We ran LAK on r2SCAN geometries on an H atom (neighbours Ga at 1.53 Å (which has 3 O), In at 2.28 Å (4 O); nearest O at 2.52 and 2.67 Å) at an O vacancy holding one H (charge -1; as H on metal; the missing O was bonded to 1 In, 1 Ga and 1 Zn; nearest metals In at 1.9 Å, Ga at 2.1 Å, Zn at 2.1 Å, Ga at 2.8 Å and Ga at 3.2 Å) in a-InGaZnO₄ (remark: such values missed their lab check, which had only other elements; a learned potential made the glass; it may ionize in a larger cell; metals trap two of the electrons, and in HSE06 such forms are almost never as stable as charge +1) and found that its ²H quadrupolar coupling constant (C_Q) is 0.090 MHz and its quadrupole asymmetry parameter η is 0.02.